DFT results

[DFT (r2SCAN)] YCr₅Fe₇ [Imm2]: volume = 13.8 Å³ per atom
[DFT (r2SCAN)] Fr₂PuF₆ [P3̄m1]: distance to the next valence band of its spin = 0.01 eV, distance to the valence top of the other spin = 2.64 eV